First-principles data

In2Al4As3PSb2 (#5)
functional: TPSS
remark: doubtful: it includes the strain energy of another functional's geometry
energy of mixing from InAl2P2Sb and InAl2As2Sb in the Imm2 structure: -0.826 meV/atom